{"compound": "Bi6SeO12", "space_group": "R-3", "system": "O self-interstitial", "method": "DD-RSH-CAM", "charge-state transition level (2+/1+) referenced to the VBM [eV]": 0.93, "charge-state transition level (2+/1+) under the CBM [eV]": 2.68, "charge-state transition level (1-/2-) referenced to the VBM [eV]": 2.35, "charge-state transition level (1-/2-) under the CBM [eV]": 1.26}
{"compound": "(110)-oriented YCo2RhSi2 surface", "space_group": "Imma", "system": "terminated by a half-occupied layer of Rh, with Si beneath", "method": "r²SCAN", "surface energy σ [J m-2]": 2.4}